Computed values

| crystal | space group | method | average QTAIM charge of Au [e] | average QTAIM charge of Bi [e] |
|---|---|---|---|---|
| Bi2Au | P-3m1, trigonal | r²SCAN+rVV10 | -0.71 | 0.36 |